Mg2SnSiN4(100) surface (space group #82), 11.8 Å film / optB88-vdW (remark: doubtful: it includes the strain energy of another functional's geometry) / surface energy σ 2.95 J/m^2
rhombohedral graphite (C) (space group R-3m), sheet, 2 layers / DFT-LDA (remark: doubtful: the reference from which the result counts may be unsound) / cleavage energy Ecl 0.13 J/m^2